DFT-HSE06 predicts that Zr substituting for Ti in TiRhPdCu (space group Pmmm) (1 in 8) has a density of states within about 0.4 eV of the Fermi level of 0.237 states/eV per atom.
AM05 gives BaCaMgAu2 (space group I-4m2, #119) a density of states within about 0.4 eV of the Fermi level of 0.623 states/eV per atom.
BEEF-vdW predicts that Y4CTe2 (space group P-1) has a density of states within about 0.4 eV of the Fermi level of 0.686 states/eV per atom.
DFT-HSE06 predicts that v_S^0 (4-fold site) in V4PdS8 (space group I-4m2, #119) (26-atom supercell) has a density of states within about 0.4 eV of the Fermi level of 0.139 states/eV per atom, a spin polarisation near the Fermi level of 76.86 %, a net spin moment of the cell of 10 μB and a largest spin moment on one atom of 1.685 μB.
DFT-r2SCAN gives Zn_Mn in tau-MnAl (site fraction 1/16) a density of states within about 0.4 eV of the Fermi level of 0.511 states/eV per atom, a spin polarisation near the Fermi level of -32.90 %, a net spin moment of the cell of 40.51 μB and a largest spin moment on one atom of 3.012 μB.
DFT-PBEsol gives In_Pt in MoPt2-type WPt2 (10% In doping) a density of states within about 0.4 eV of the Fermi level of 0.551 states/eV per atom.
GFN1-xTB (tight binding) predicts that V_S^0 (site 4 of 4) in ZrW2MoS8 (space group Cm, #8) (24-atom supercell) (remark: doubtful: it relaxed to a cell whose proportions differ from the given one's by over 8%) has a density of states within about 0.4 eV of the Fermi level of 0.394 states/eV per atom.
DFT-PBEsol predicts that Mo_Sb in Sc2SbO2 (space group I4/mmm, #139) (site fraction 1/5) has a density of states within about 0.4 eV of the Fermi level of 0.283 states/eV per atom, a spin polarisation near the Fermi level of 2.25 %, a net spin moment of the cell of 2.269 μB and a largest spin moment on one atom of 1.496 μB.
DFT-r2SCAN predicts that Pb_Ca in antiperovskite Ca3TlN (site fraction 1/24) has a density of states within about 0.4 eV of the Fermi level of 0.621 states/eV per atom.
rMS-RPBEl predicts that V_Pd^0 (site 2 of 5) in CrPd14Te (space group P4/mmm, #123) (32-atom supercell) has a density of states within about 0.4 eV of the Fermi level of 1.215 states/eV per atom, a spin polarisation near the Fermi level of 18.37 % and a largest spin moment on one atom of 3.376 μB.
WC gives V_Ga^0 (next to 10 Ga, 1 Sr and 3 Zn) in SrZn3Ga9 (space group P-1, #2) (26-atom supercell) a density of states within about 0.4 eV of the Fermi level of 0.351 states/eV per atom.
HSE12s predicts that Sb_In in rock-salt InTe (6.25% Sb doping) (remark: doubtful: the k-mesh, or the interpolation on it, may be too coarse) has a density of states within about 0.4 eV of the Fermi level of 0.403 states/eV per atom.